CoGe3Ni2Si3 (I-4m2, no. 119) by PET-OMat-S (machine-learned potential) → formation enthalpy -0.25 eV per atom